First-principles data

DFT (r2SCAN) run on rhombohedral Ta2GaC (R3m, rhombohedral) finished: formation enthalpy = -0.59 eV per atom
hybrid DFT (HSE06) run on cubic IrRhZnAl (F-43m, cubic) finished: density of states within about 0.4 eV of the Fermi energy = 0.213 states/eV per atom
DFT (r2SCAN) run on tetragonal Ca2Pt5P2 (P4/mmm, tetragonal), Zr_Ca (16-fold site), on 1 of 8 sublattice sites finished: a-axis lattice constant = 4.143 Å, c-axis lattice parameter = 8.674 Å, average bond length at the dopant site (16 nearest neighbors) = 3.076 Å, volume change per atom = -0.256 %
DFT (r2SCAN) run on trigonal Cd3STe2 (P3m1, trigonal), (11-20) surface, 11.1 Å thick film finished: IP = 5.64 eV